First-principles data

β-Si3N4(0001) surface with 6.0 NH2/nm² and 6.0 NH/nm², reaction N-Ta(NtBu)(NEt2)2* + NH3 → N-Ta(NtBu)(NH2)(NEt2)* + HNEt2 (co-reactant's ligand exchange; following N-H* + Ta(NtBu)(NEt2)3 → N-Ta(NtBu)(NEt2)2* + HNEt2; the grafted Ta is bonded to one NH of the surface), surface cell area 1.50 nm²
functional: r2SCAN+rVV10
remark: not checked against measurements
energy of adsorption before reaction, with negative values for bound states: -0.58 eV
energy of the separated products relative to the separated reactants: 0.19 eV
reaction energy from separated reactants to separated products, best site found: 0.14 eV
reaction energy excluding product desorption (separated reactants to adsorbed products): 0.08 eV
product desorption energy: 0.11 eV

gamma-CuTi-type ZrAg, r²SCAN geometry
functional: r2SCAN + spin-orbit coupling
mean Fermi velocity vF: 5.47 ×10⁵ m/s

Si_ad on free-standing ML 2H-MoSe2
functional: HSE06
remark: the same atoms are lower as another defect; such values missed their lab check
trap level Et − Ev (+1/0): 0.94 eV
trap depth Ec − Et (+1/0): 1.04 eV
vacuum-aligned ε(+1/0): -4.79 eV

amorphous InGaZnO4 with a low mass density of 5.24 g cm⁻³, Zn atom (bonded to 4 O; 3.34 Å from the defect) at an O vacancy holding one H (charge +1; as H on metal; the missing O was bonded to 2 Ga and 1 Zn; nearest metals Ga at 1.7 Å, Zn at 1.8 Å, Ga at 2.8 Å, Zn at 3.4 Å and Ga at 3.7 Å)
functional: HSE06 on r2SCAN geometries
remark: such values missed their lab check; a learned potential made the glass; the structure isn't a minimum in HSE06; includes a lasting rearrangement of the glass
⁶⁷Zn NQCC (C_Q): 30.3 MHz